DFT results

SrLaO(100) surface [C2/m, monoclinic], Sr-terminated, with Sr and 2 La beneath by r2SCAN+rVV10 -> surface energy 0.42 J/m²
GaAl7O12 [R-3], Dy on Ga's site, in the growth that favours it most by r2SCAN with HSE06 band edges -> formation energy with Fermi level in mid gap 2.66 eV